At the ωB97M-V//r²SCAN+rVV10 level, CF3C2H4SH adsorbed on a-HfO<sub>2</sub> slab with 6.7 surface OH per nm² (cell footprint 1.19 nm²) (remark: not checked against measurements; one patch of a glass that a learned potential made) shows a molecular adsorption energy, E(surface + molecule) − E(surface) − E(molecule) of -1.17 eV.
At the rev-vdW-DF2//r²SCAN+rVV10 level, tricarbonyl(trimethylenemethane)ruthenium adsorbed on a full inhibitor layer of acetic acid (bound by AcOH + OH* → C2H3O2* + H2O; 5.7 per nm²), less one molecule per cell, on native oxide of Co metal (wurtzite CoO(0001) model, 5.7 bridging OH groups per nm²) (cell footprint 1.40 nm²) (remark: not checked against measurements; this method nearly closes the oxide's gap) shows a molecular adsorption energy, E(surface + molecule) − E(surface) − E(molecule) of -0.57 eV.